{"formula": "Ba2UO2(PO4)2", "sg": "P-1", "xc": "r2SCAN", "average vibrational frequency of the barium atoms [cm^-1]": 92, "average vibrational frequency of the uranium atoms [cm^-1]": 146, "average vibrational frequency of the phosphorus atoms [cm^-1]": 632, "average vibrational frequency of the oxygen atoms [cm^-1]": 468}
{"formula": "CuZnV2O7", "sg": "C2, No. 5", "xc": "r2SCAN", "average vibrational frequency of the copper atoms [cm^-1]": 196, "average vibrational frequency of the zinc atoms [cm^-1]": 176, "average vibrational frequency of the vanadium atoms [cm^-1]": 410, "average vibrational frequency of the oxygen atoms [cm^-1]": 433}